DFT results

When AgAuTe$_{2}$ (space group C2/m) is calculated with r²SCAN+rVV10, the g(E$_{F}$) is 0.37 per eV per atom.
We ran DFT-r2SCAN on La12In3Ga (space group P4/mmm) and found that its La 5d electron count per atom (filled states) is 2.3, its mean energy of the filled lanthanum 5d states measured from the Fermi level is -1.05 eV, its La 4f electron count per atom (filled states) is 0.1, its mean energy of the filled lanthanum 4f states measured from the Fermi level is -0.75 eV, its In 5s electron count per atom (filled states) is 1.2 and its mean energy of the filled indium 5s states measured from the Fermi level is -5.16 eV.
When C8H10ClNO3 (space group P-1) is calculated with r²SCAN+rVV10, the electric field gradient V$_{zz}$ at N is 2.07 ×10²¹ V/m², the η$_{Q}$(N) is 0.39, the magnitude of the N quadrupole coupling constant is 1.02 MHz, the maximum nitrogen nuclear quadrupole resonance (NQR) frequency is 0.869 MHz, the electric field gradient V$_{zz}$ at Cl is 3.64 ×10²¹ V/m² and the η$_{Q}$(Cl) is 0.97.
When TiV2Au (space group P42/mmc) is calculated with DFT-r2SCAN, the reflectivity (450 nm) is 55 %, the reflectivity (550 nm) is 60 %, the reflectivity (633 nm) is 60 % and the reflectivity (650 nm) is 60 %.